First-principles data

formula & symmetry & case & functional & remark & result \\
\hline
LaRuNAs & P4/nmm & (100) surface, 4.0 Å film & HSE06 & doubtful: it includes the strain energy of another functional's geometry & surface energy 1.2 J/m2 \\
ordered HgAl0.5In3.5Sb4Te & Pm & - & PBEsol & - & formation energy -0.1 eV/atom \\
ordered Sc0.375Ga0.375Al0.25N & Cmm2 & Cd substituting for Al (Cd_Al) (site 2 of 2), 1/4 substitution & PBEsol & - & calculated widest gap near the Fermi level 2.123 eV; calculated gap between filled and empty levels 0.000 eV \\
Li6Be3SiGe2 & Imm2 & - & HSE06 & - & volume 12 Å³/atom \\